First-principles data

Task: estimate the HSE result for ordered Mg0.25Cd0.5Zn0.25O (space group R3m) (shear strain of +5.4% between the [0001] and [11-20] directions).
Answer: lowest optical phonon at the zone centre (negative if imaginary) 32.30 cm⁻¹